* amorphous In-Ga-Zn-O (In:Ga:Zn = 4:1:1), In atom (bonded to 5 O; to 6 O without the defect; 2.30 Å from the defect) at an O vacancy (charge +2; the missing O was bonded to 2 In and 1 Zn; nearest metals In at 2.3 Å, Zn at 2.4 Å, In at 2.6 Å, Zn at 2.9 Å and In at 3.1 Å): r2SCAN meta-GGA (remark: not checked against measurements; a learned potential made the glass; without the cell's charged background, about 0.2 eV higher per unit of positive charge; with the core hole its sign may differ) initial-state In 1s core-level shift (CLS) from the mean In binding energy in the defect-free film 0.26 eV, change in the atom's initial-state In 1s binding energy on introducing the defect 0.77 eV
* amorphous indium-zinc oxide (5:1 In:Zn), In atom (bonded to 5 O; 2.82 Å from the defect) at interstitial H (charge +1; as a hydroxyl; nearest metals In at 2.6 Å, In at 2.6 Å, In at 2.6 Å, In at 2.8 Å and In at 3.4 Å): r2SCAN meta-GGA (remark: not checked against measurements; a learned potential made the glass; without the cell's charged background, about 0.2 eV higher per unit of positive charge; with the core hole its sign may differ) initial-state In 1s core-level shift (CLS) from the mean In binding energy in the defect-free film -0.19 eV, change in the atom's initial-state In 1s binding energy on introducing the defect 0.03 eV
* amorphous In-Ga oxide (In:Ga = 3:1), In atom (bonded to 6 O; to 7 O without the defect; 2.56 Å from the defect) at an O vacancy (charge +2; the missing O was bonded to 3 In and 1 Ga; nearest metals In at 2.1 Å, In at 2.2 Å, In at 2.6 Å, Ga at 2.6 Å and In at 3.6 Å): r2SCAN meta-GGA (remark: not checked against measurements; a learned potential made the glass; without the cell's charged background, about 0.2 eV higher per unit of positive charge; with the core hole its sign may differ) initial-state In 1s core-level shift (CLS) from the mean In binding energy in the defect-free film -0.14 eV, change in the atom's initial-state In 1s binding energy on introducing the defect -0.28 eV
* amorphous In-Ga-Zn oxide (In:Ga:Zn = 3:2:1), In atom (bonded to 5 O; 3.47 Å from the defect) at interstitial H (charge -1; as H on metal; nearest metals In at 1.8 Å, Ga at 2.5 Å, Zn at 2.7 Å, In at 3.0 Å and Ga at 3.1 Å): r2SCAN meta-GGA (remark: not checked against measurements; a learned potential made the glass; usually not the lowest form at this charge; without the cell's charged background, about 0.2 eV higher per unit of positive charge; with the core hole its sign may differ) initial-state In 1s core-level shift (CLS) from the mean In binding energy in the defect-free film -0.39 eV, change in the atom's initial-state In 1s binding energy on introducing the defect 0.04 eV
* amorphous In-Ga-Zn-O (In:Ga:Zn = 2:3:1), In atom (bonded to 6 O; to 5 O without the defect; 3.79 Å from the defect) at interstitial H (charge -1; as H on metal; nearest metals In at 1.7 Å, In at 3.0 Å, Ga at 3.1 Å, Ga at 3.3 Å and Ga at 3.6 Å): r2SCAN meta-GGA (remark: not checked against measurements; a learned potential made the glass; usually not the lowest form at this charge; without the cell's charged background, about 0.2 eV higher per unit of positive charge; with the core hole its sign may differ) initial-state In 1s core-level shift (CLS) from the mean In binding energy in the defect-free film -0.14 eV, change in the atom's initial-state In 1s binding energy on introducing the defect -0.13 eV
* amorphous indium-zinc oxide (1:3 In:Zn), In atom (with a share of the trapped electrons; neighbours O at 2.12, 2.17, 2.27 and 2.31 Å; nearest metal Zn at 2.85 Å; 1.68 Å from the defect) at an O vacancy (charge 0; the missing O was bonded to 1 In and 3 Zn; nearest metals In at 1.7 Å, Zn at 1.8 Å, Zn at 2.1 Å, Zn at 2.5 Å and In at 3.3 Å): r2SCAN meta-GGA (remark: not checked against measurements; a learned potential made the glass; it may ionize in a larger cell; with the core hole its sign may differ) initial-state In 1s core-level shift (CLS) from the mean In binding energy in the defect-free film -0.14 eV, change in the atom's initial-state In 1s binding energy on introducing the defect 0.39 eV
* InGaZnO4 (amorphous, quench rate = 3 K/ps), In atom (with a share of the trapped electrons; neighbours O at 2.22, 2.22, 2.25, 2.50 and 2.58 Å; nearest metal In at 2.86 Å; 1.9 Å from the defect) at an O vacancy (charge 0; the missing O was bonded to 2 In and 2 Zn; nearest metals In at 1.9 Å, In at 1.9 Å, Zn at 2.2 Å, Zn at 2.3 Å and Ga at 3.4 Å): r2SCAN meta-GGA (remark: not checked against measurements; a learned potential made the glass; with the core hole its sign may differ) initial-state In 1s core-level shift (CLS) from the mean In binding energy in the defect-free film 0.90 eV, change in the atom's initial-state In 1s binding energy on introducing the defect 0.56 eV
* amorphous indium-zinc oxide (1:2 In:Zn), In atom (bonded to 6 O; 2.56 Å from the defect) at interstitial H (charge -1; as a hydroxyl; nearest metals Zn at 2.3 Å, Zn at 2.5 Å, In at 2.6 Å, In at 2.6 Å and In at 2.8 Å): r2SCAN meta-GGA (remark: not checked against measurements; a learned potential made the glass; it may ionize in a larger cell; metals trap two of the electrons, and in HSE06 such forms are almost never as stable as charge +1; includes a lasting rearrangement of the glass; without the cell's charged background, about 0.2 eV higher per unit of positive charge; with the core hole its sign may differ) initial-state In 1s core-level shift (CLS) from the mean In binding energy in the defect-free film -0.17 eV, change in the atom's initial-state In 1s binding energy on introducing the defect -0.04 eV
* amorphous In-Ga-Zn-O (In:Ga:Zn = 2:1:3), In atom (neighbours O at 2.08, 2.19, 2.20, 2.28, 2.29 and 2.48 Å; nearest metal Zn at 3.05 Å), quenched sample no. 6, free of defects: r2SCAN meta-GGA (remark: not checked against measurements; a learned potential made the glass) initial-state In 1s core-level shift (CLS) from the mean In binding energy in the defect-free film 0.29 eV
* amorphous indium-gallium oxide (2:1 In:Ga), In atom (bonded to 6 O; 3.84 Å from the defect) at interstitial H (charge +1; as a hydroxyl; nearest metals Ga at 2.2 Å, Ga at 2.5 Å, In at 2.7 Å, In at 2.8 Å and Ga at 2.8 Å): r2SCAN meta-GGA (remark: not checked against measurements; a learned potential made the glass; without the cell's charged background, about 0.2 eV higher per unit of positive charge; with the core hole its sign may differ) initial-state In 1s core-level shift (CLS) from the mean In binding energy in the defect-free film -0.28 eV, change in the atom's initial-state In 1s binding energy on introducing the defect 0.04 eV
* amorphous indium-gallium oxide (1:1 In:Ga), In atom (bonded to 5 O and 1 H; to 6 O without the defect; 2.02 Å from the defect) at an O vacancy with one H 3.2 Å away (charge -1; as H on metal; the missing O was bonded to 3 In and 1 Ga; the metals nearest to the vacant site are Ga at 1.7 Å, In at 1.8 Å, In at 2.5 Å, Ga at 3.6 Å and Ga at 3.7 Å): r2SCAN meta-GGA (remark: not checked against measurements; a learned potential made the glass; metals trap two of the electrons, and in HSE06 such forms are almost never as stable as charge +1; without the cell's charged background, about 0.2 eV higher per unit of positive charge; with the core hole its sign may differ) initial-state In 1s core-level shift (CLS) from the mean In binding energy in the defect-free film -0.19 eV, change in the atom's initial-state In 1s binding energy on introducing the defect 0.24 eV
* amorphous indium-zinc oxide (2:1 In:Zn), In atom (bonded to 6 O; to 5 O without the defect; 3.40 Å from the defect) at an O vacancy holding one H (charge +1; as H on metal; the missing O was bonded to 1 In and 2 Zn; nearest metals Zn at 1.9 Å, In at 1.9 Å, Zn at 2.4 Å, In at 3.4 Å and In at 3.5 Å): r2SCAN meta-GGA (remark: not checked against measurements; a learned potential made the glass; without the cell's charged background, about 0.2 eV higher per unit of positive charge; with the core hole its sign may differ) initial-state In 1s core-level shift (CLS) from the mean In binding energy in the defect-free film 0.43 eV, change in the atom's initial-state In 1s binding energy on introducing the defect 0.01 eV
* amorphous In2O3, In atom (bonded to 5 O; to 4 O without the defect; 2.59 Å from the defect) at interstitial H (charge -1; as a hydroxyl; nearest metals In at 2.3 Å, In at 2.6 Å, In at 2.7 Å, In at 2.9 Å and In at 3.0 Å): r2SCAN meta-GGA (remark: not checked against measurements; a learned potential made the glass; metals trap two of the electrons, and in HSE06 such forms are almost never as stable as charge +1; includes a lasting rearrangement of the glass; without the cell's charged background, about 0.2 eV higher per unit of positive charge; with the core hole its sign may differ) initial-state In 1s core-level shift (CLS) from the mean In binding energy in the defect-free film 0.41 eV, change in the atom's initial-state In 1s binding energy on introducing the defect -0.18 eV
* amorphous In-Ga-Zn-O (In:Ga:Zn = 1:4:1), In atom (bonded to 6 O; 3.50 Å from the defect) at interstitial H (charge -1; as H on metal; nearest metals In at 1.7 Å, Ga at 2.6 Å, In at 2.7 Å, Ga at 2.8 Å and Zn at 2.8 Å): r2SCAN meta-GGA (remark: not checked against measurements; a learned potential made the glass; usually not the lowest form at this charge; without the cell's charged background, about 0.2 eV higher per unit of positive charge; with the core hole its sign may differ) initial-state In 1s core-level shift (CLS) from the mean In binding energy in the defect-free film -0.27 eV, change in the atom's initial-state In 1s binding energy on introducing the defect 0.03 eV
* amorphous indium-zinc oxide (1:1 In:Zn), In atom (bonded to 5 O; 3.88 Å from the defect) at an O vacancy (charge +2; the missing O was bonded to 2 In and 2 Zn; nearest metals In at 2.4 Å, In at 2.7 Å, Zn at 2.7 Å, Zn at 2.7 Å and Zn at 2.7 Å): r2SCAN meta-GGA (remark: not checked against measurements; a learned potential made the glass; without the cell's charged background, about 0.2 eV higher per unit of positive charge; with the core hole its sign may differ) initial-state In 1s core-level shift (CLS) from the mean In binding energy in the defect-free film 0.21 eV, change in the atom's initial-state In 1s binding energy on introducing the defect 0.00 eV
* amorphous In-Ga-Zn-O (In:Ga:Zn = 5:1:6), In atom (with a share of the trapped electrons; neighbours O at 2.15, 2.17, 2.24 and 2.49 Å; nearest metal Zn at 2.72 Å; 3.1 Å from the defect) at interstitial H (charge -1; as a hydroxyl; nearest metals Zn at 2.4 Å, Zn at 2.4 Å, In at 2.6 Å, In at 2.7 Å and Ga at 3.1 Å): r2SCAN meta-GGA (remark: not checked against measurements; a learned potential made the glass; it may ionize in a larger cell; metals trap two of the electrons, and in HSE06 such forms are almost never as stable as charge +1; without the cell's charged background, about 0.2 eV higher per unit of positive charge; with the core hole its sign may differ) initial-state In 1s core-level shift (CLS) from the mean In binding energy in the defect-free film 0.05 eV, change in the atom's initial-state In 1s binding energy on introducing the defect -0.49 eV